[r2SCAN] molybdenum mononitride (MoN) in Pnma, no. 62, helium in an interstitial position, most stable site, He next to 4 N and 3 Mo: closest He-N contact = 1.92 Å, closest He-Mo contact = 1.98 Å, separation of the helium atom from the closest ideal He-neighboring nitrogen lattice site = 1.79 Å